{"compound": "freestanding ZrO2 membrane with (-111) faces and 6 cation layers, derived from the monoclinic P21/c polymorph", "system": "bare, doped with 1 La for Zr and 1 F for O per 44 Å² cell, dopants in the middle layers", "method": "PBEsol on r²SCAN+rVV10 geometries", "remark": "not checked against measurements", "La solution energy with hexagonal La2O3 and HF as sources and monoclinic ZrO2 and H2O as sinks [eV per La]": 0.039, "abs. change in face-to-face E_vac offset (doped vs. undoped) [eV]": 0.34}
{"compound": "GaAs(110) surface, no adsorbates or surface termination groups", "system": "reaction NH3 → NH2* + H* (dissociative adsorption), A = 1.35 nm² per surface cell", "method": "ωB97M-V//r²SCAN+rVV10", "remark": "not checked against measurements", "reactant adsorption energy (negative if bound) [eV]": -1.33, "overall reaction energy, from the separated reactants to the product [eV]": 0.19, "reaction energy ΔE, separated reactants → product, at the most favorable site found [eV]": -0.21}
{"compound": "hexagonal BeO", "space_group": "No. 186", "system": "B4 structure, tensile axis ∥ [10-10], uniaxial stress state", "method": "DFT-r2SCAN", "strain energy at 13.2% tensile strain [meV atom⁻¹]": 124.6, "strain energy at 14.1% tensile strain [meV atom⁻¹]": 138.9, "strain energy at 14.6% tensile strain [meV atom⁻¹]": 145.9, "strain energy at 14.8% tensile strain [meV atom⁻¹]": 149.3, "strain energy at 15% tensile strain [meV atom⁻¹]": 152.8}
{"compound": "SiH3(NiPr2) adsorbed on amorphous HfO2 (F: 6.7 nm⁻²)", "system": "undissociated, 0.84 molecules/nm²", "method": "rev-vdW-DF2//r²SCAN+rVV10", "remark": "not checked against measurements; one small patch, and a learned potential made the glass; the surface is metastable, as it has a lower form", "E_slab+ads − E_slab − E_ads,free [eV]": -0.91}